First-principles data

[vdW-DF-cx] Fe1 Hf2 Si2 in #12, neutral Hf vacancy (V_Hf) (10-fold site), 30-atom simulation cell, with respect to the elemental phases (remark: doubtful: it includes the strain energy of another functional's geometry): ΔEf = 4.24 eV
[r²SCAN+D3(BJ)-ATM] KSb4F13 in I-4, neutral Sb vacancy, 36-atom cell, from the pure elements (remark: doubtful: it includes the strain energy of another functional's geometry): ΔEf = 4.00 eV